Compound	Symmetry	Case	Functional	Remark	Result
a free-standing (111) film of 8 cation layers cut from polar orthorhombic (Pca21) Hf0.5Zr0.5O2	-	polar axis c, Hf and Zr in alternate planes, with 4 H2O taken up on each face per 45 Å² cell	r2SCAN on r2SCAN+rVV10 geometries	not checked against measurements	total energy of the corresponding bulk phase relative to the bulk m-phase (P21/c) 54.6 meV per cation
bare Mo(110)	-	reaction MeSO3H → O3SMe* + H* (by O-H scission; MeSO3H = methanesulfonic acid), 1.12 nm² cell, gas at 10 Pa	transition-state theory on rev-vdW-DF2//r2SCAN+rVV10	this method missed its lab check on sticking probabilities; a lower, reacted state exists; an upper limit; no saddle was found	lg(r_net / s⁻¹) per site, competing pathways excluded, T = 150 °C 4.4; lg(r_net / s⁻¹) per site, competing pathways excluded, T = 250 °C 4.4; lg(r_net / s⁻¹) per site, competing pathways excluded, T = 350 °C 4.3; lg(r_net / s⁻¹) per site, competing pathways excluded, T = 450 °C 4.3
complexation equilibrium Au(H2O)2⁺ + C3H4N2 = Au(C3H4N2)(H2O)⁺ + H2O in aqueous medium	-	ligand, in any protonation state: pyrazole	ωB97M-V/SMD//B3LYP-D4 with 12 explicit outer waters	this method missed its lab check; the method's mean absolute error on like measurements is 1.8 log units	binding constant expressed as log10 K at 25 °C 9.5; standard-state reaction Gibbs free energy (25 °C) -54.0 kJ/mol
gas-phase ion-pair formation e⁻ + SnCl(OMe) → SnCl⁺ + OCH3⁻ + e⁻	-	-	ωB97M-V//ωB97X-D3(BJ)	not checked against measurements	thermodynamic energy threshold E_thr at 0 K 9.08 eV
the reaction W(CH3)2* → W(CH2)(CH3)* + H* on Si-terminated tetragonal WSi2(112)	-	-	RPBE//rev-vdW-DF2	this method puts whole depositions too far uphill	ΔE of reaction with adsorbates at infinite separation -0.33 eV
CH3-terminated amorphous SiO2 (4.1 Si-CH3 nm⁻²)	-	F atom (in a molecule with no bond to the surface; bonded to C; one of 3 alike) of intact adsorbed CF3COOH, coverage = 0.69/nm2	r2SCAN on r2SCAN+rVV10 geometries	one small patch, and a learned potential made the glass	ground-state QTAIM charge of F -0.67 e; net Bader charge of the core-ionized fluorine atom, core-hole charge included 0.07 e; number of electrons gained by the adsorbate on core-hole formation from Bader analysis, which overestimates the charge transfer 0.06
IGZO	P2/m, No. 10	Zn_Ga-Zn_Ga pair, Ga and Zn ordered in rows, charge 0, spin 1, about C2h symmetry, nucleus: O with 3 Zn at 2.01 to 2.04 Å, with the most spin, mean of 2 alike	DD-PBE0 on HSE06 geometries	-	¹⁷O Fermi contact term -26.4 MHz; uniaxial hyperfine constant b of the oxygen-17 nucleus (A∥ = a + 2b) -60.2 MHz; e²qQ/h for ¹⁷O -13.3 MHz; ∫(ρ↑ − ρ↓) dV over the atom's Voronoi cell 0.824 electrons
Al diffusion along the coincidence interface of Cu(111) with Ta-terminated WC-type TaN(0001)	-	surface cell ratio 4:3, misorientation 30°, ε1 = -0.6% and ε2 = -0.6% in TaN	PBEsol	the same calculation in r2SCAN missed its lab check; an idealized interface	diffusion activation energy along [-101], including any defect formation 1.25 eV; diffusion activation energy along [1-21], including any defect formation 1.25 eV
amorphous HfO2 with 6.7 OH per nm²	-	reaction O-H* + HfCp(NMe2)3 → O-Hf(C5H5)(NMe2)2* + HNMe2 (HfCp(NMe2)3 = (cyclopentadienyl)tris(dimethylamido)hafnium) at a full inhibitor layer of butanoic acid (bound by nPrCOOH + OH* → C4H7O2* + H2O; 5.0 per nm²), 1.19 nm² cell, gas at 10 Pa	transition-state theory on rev-vdW-DF2//r2SCAN+rVV10	not checked against measurements; from a constrained structure, not a true saddle; one patch of a glass that a learned potential made; with estimated vibrations	log10 of the forward rate constant from the adsorbed state (s⁻¹) at 250 °C -78.0
cubic boron nitride	-	P_i defect	DD-RSH-CAM	the guest may have taken a host atom's site	P–N nearest-neighbour bond length for charge +3 1.68 angstrom; P–N nearest-neighbour bond length for charge +1 1.68 angstrom; P–N nearest-neighbour bond length for charge 0 1.68 angstrom
HNEtMe adsorbed on Si(100)-(2×1), with one H on each dimer atom	-	intact molecule, surface coverage 0.85 nm^-2	r2SCAN+rVV10	-	surface deformation energy 0.02 eV; distortion energy of the adsorbate, E_dist,ads 0.00 eV; adsorbate-surface interaction energy relative to the deformed fragments -0.34 eV; ΔE_c,nl on adsorption (nonlocal dispersion term) -0.21 eV
monoclinic gallium oxide	-	N_O defect, charge 0, spin 1/2, on the O site with 3 Ga at a mean 1.87 Å, about Cs symmetry, nucleus: O with 3 Ga at 1.84 to 1.95 Å, 2.99 Å from the atom with the most spin, mean of 2 alike	r2SCAN on HSE06 geometries	in a test radical the isotropic part was over 25% off the all-electron value	¹⁷O Fermi contact term -1.28 MHz; uniaxial hyperfine constant b of the oxygen-17 nucleus (A∥ = a + 2b) -2.26 MHz
amorphous In-Ga oxide (In:Ga = 1:2)	-	O atom (bonded to 1 In and 3 Ga; 2.34 Å from the defect) at an O vacancy holding one H (charge +1; as H on metal; the missing O was bonded to 1 In and 3 Ga; nearest metals Ga at 2.1 Å, Ga at 2.1 Å, In at 2.2 Å, Ga at 2.4 Å and Ga at 3.2 Å)	HSE06 on r2SCAN geometries	such values missed their lab check; a learned potential made the glass	nuclear quadrupole coupling constant C_Q of ¹⁷O 3.11 MHz
zircon-type hafnium silicate	-	F_O-B_Si pair, charge 0, Cs symmetry, local vibrational mode: the 3rd highest of 3, in a phonon gap	r2SCAN	-	fractional contribution of the defect's boron atom to the kinetic energy of the mode 0.44; normalized kinetic energy distribution (KED) weight in the mode for a neighboring O atom 1.39 Å away from the defect's B 0.20; fraction of the mode's kinetic energy on an O atom 1.40 Å from the defect's B (larger fraction of 2 such atoms) 0.09; fraction of the mode's kinetic energy on an O atom 1.40 Å from the defect's B (smaller fraction of 2 such atoms) 0.09; fractional contribution of the defect's fluorine atom to the kinetic energy of the mode 0.04; angle of the mode eigenvector to the crystallographic c axis at the defect's boron atom 52 deg
free pair of neutral carbon and tantalum atoms	-	screened-to-unscreened ratio of the internuclear potential, for the lowest state found	scalar-relativistic r2SCAN	not checked against measurements; lacks spin-orbit coupling, which matters here	V(r)/[Z₁Z₂e²/(4πε₀r)] at a separation of 1.4 Å -0.000300; V(r)/[Z₁Z₂e²/(4πε₀r)] at a separation of 1.5 Å -0.000880
4H-SiC(0001) that is otherwise covered with H	-	reaction SiHCl(g) → SiHCl* (addition to dangling bonds; the Si atom bridges the two sites) at two neighbouring top atoms (bare Si and bare Si), slab model with a 0.98 nm² lateral cell	HSE06-D3(BJ)//r2SCAN+rVV10	not checked against measurements; its electronic state is in doubt	reaction energy from separated reactants to product -4.16 eV